crystal	symmetry	case	theory	remark	result
ordered SbTa0.5Nb0.5S4	-	2D form, +0.5% biaxial strain in its plane	DFT-PBE	-	work function φ 5.6 eV
Al1 Nb1 Ru6	P4/mmm	+1.2% biaxial strain in the (001) plane	DFT-r2SCAN	-	average volume per atom 14 Å3/atom
MoSeS	P-3m1	-	revTPSS	-	calculated minimum direct energy gap 0.762 eV
ZrVSe4	Pc	-	PW91	-	net spin moment 0.2 μ_B/atom
Fe6 Ga4 Li1	R-3m	-	MACE-MPA-0 (machine-learned potential)	-	bulk modulus 112 GPa
C1 Ta1 V1	P3m1	-	DFT-PBE	-	crystallographic density Dx 10.77 g/cm^3; ⟨dNN⟩ 2.106 Å; unit-cell parameter a 3.028 Å; c-axis length 23.69 Å; mean V-site bond distance (CN = 3) 2.060 Å
Hf2 S6 Zr1	-	2D form	WC	-	calculated minimum direct energy gap 1.182 eV
ordered Zr0.5Ti0.5Si2	Amm2	-	DFT-PBE	-	formation enthalpy -0.6 eV per atom
ordered Ga0.5Al0.5P0.5Sb0.5	I212121	-	rSCAN	doubtful: it includes the strain energy of another functional's geometry	formation enthalpy -0.4 eV per atom
Ge3 N8 Zr3	C2	-0.5% biaxial strain in the (100) plane	B3LYP	-	calculated minimum direct energy gap 3.151 eV
ordered W0.5Mo0.5S1.5Te0.5	P3m1	+1.5% shear strain between [1-100] and [0001]	PET-OMat-S+D3(BJ) (machine-learned potential)	-	energy difference ΔE with respect to the unstrained lattice 0.224 meV atom⁻¹; shear stress σs 0.243 GPa
Cs2 F6 Mo1 Zn1	Fm-3m	-	DFT-HSE06	-	calculated Eg 0.0 eV